DFT results

According to LAK on r2SCAN geometries, InAs (F-43m) with Se on 1.56% of the As sites (2.8×10²⁰ cm⁻³) (periodic array of neutral dopants, at the undoped r2SCAN+rVV10 lattice, no spin-orbit coupling) (remark: not checked against measurements; the sampled k-points may miss some valleys) has a Fermi level relative to the conduction band minimum of the undoped host at the same electron concentration with a jellium background of 1.072 eV.
According to LAK on r2SCAN geometries, Ta-doped InGaZnO₄ (R3m, 6.25% of In sites, 7.7×10²⁰ cm⁻³) (host crystal with unmixed Ga and Zn layers at its undoped r2SCAN lattice constants, regularly spaced neutral dopants, without spin-orbit effects) (remark: not checked against measurements) has a height of the Fermi level above the conduction band bottom for rigid-band doping of the pure crystal to the same free-electron density of 1.387 eV and an electronic density of states at E_F from the undoped band structure, rigidly filled with the same number of conduction electrons of 2.2e+21 per eV per cm³.
At the LAK on r2SCAN geometries level, heavily Si-doped ZnO (P6₃mc) at a doping level of 8.8×10²⁰ cm⁻³ (2.08% of Zn replaced) (periodic charge-neutral doping, pristine r2SCAN lattice constants, SOC not included) (remark: not checked against measurements) shows a height of the Fermi level above the conduction band bottom for rigid-band doping of the pure crystal to the same free-electron density of 1.437 eV and an electronic density of states at E_F from the undoped band structure, rigidly filled with the same number of conduction electrons of 2.6e+21 per eV per cm³.
At the TASK on r2SCAN geometries level, the P63mc phase of GaN incorporating 2.7×10²¹ Ge atoms per cm³ in place of 6.25% of its Ga atoms (periodic charge-neutral doping, pristine r2SCAN lattice constants, SOC not included) (remark: not checked against measurements) shows a height of the Fermi level above the conduction band bottom for rigid-band doping of the pure crystal to the same free-electron density of 1.897 eV and an electronic density of states at E_F from the undoped band structure, rigidly filled with the same number of conduction electrons of 3.5e+21 per eV per cm³.
According to HSE06 on r2SCAN geometries, beta-Ga₂O₃ (C2/m) containing 1.6×10²¹ fluorine atoms per cubic centimeter in place of 2.78% of its oxygen atoms (periodic supercell, dopant charge state q = 0, site next to 3 Ga (1 on tetrahedral sites), undoped r2SCAN cell parameters, site point group m, SOC not included) (remark: not checked against measurements; another form is close in energy, and other methods may prefer it) has a Fermi level relative to the conduction band minimum of the undoped host at the same electron concentration with a jellium background of 1.434 eV.
According to HSE06 on r2SCAN geometries, H-doped β-Ga₂O₃ (C2/m, 1.67% of O sites substituted, 9.5×10²⁰ cm⁻³) (periodic supercell, dopant charge state q = 0, site next to 3 Ga (1 on tetrahedral sites), undoped r2SCAN cell parameters, site point group m, SOC not included) (remark: not checked against measurements; another form is close in energy, and other methods may prefer it; the Fermi level is uncertain) has an E_F − E_C of 0.884 eV.
According to TASK on r2SCAN geometries, InAs (F-43m) with Si on 1.56% of the In sites (2.8×10²⁰ cm⁻³) (periodic array of neutral dopants, at the undoped r2SCAN+rVV10 lattice, no spin-orbit coupling) (remark: not checked against measurements; the Fermi level is uncertain; the sampled k-points may miss some valleys) has an E_F − E_C of 1.135 eV.
According to r²SCAN, heavily doped Si (Fd-3m) with As substituting for 0.781% of the host atoms (3.9×10²⁰ cm⁻³) (periodic charge-neutral doping, pristine r2SCAN lattice constants, SOC not included) (remark: not checked against measurements) has a Fermi level relative to the conduction band minimum of the undoped host at the same electron concentration with a jellium background of 0.163 eV.